DFT results

DFT-r2SCAN gives BeAg2SnTeS3 (P1) a hole mass (harmonic mean over directions) of 0.330 m_e and an energy of mixing from BeAg2SnS4 and BeAg2SnTe4 in the I-4 structure of 21.73 meV/atom.